Simulation summary

We ran r²SCAN on Ir$_{9}$SrY$_{2}$ (R$\bar{3}$m, rhombohedral) and found that its number of electrons in occupied 4d states per Y atom is 2.1, its yttrium 4d band centre (filled states only, Fermi level at zero) is -2.74 eV, its number of electrons in occupied 5d states per Ir atom is 8.0 and its iridium 5d band centre (filled states only, Fermi level at zero) is -3.05 eV.